DFT results

[HSE06] Sc2(SO4)3 in R-3c, #167: calculated smallest direct band-gap energy Eg,dir = 6.66 eV
[r²SCAN] LiYH2O in P4/mbm, #127: net magnetic moment μ = 0.0 μB per atom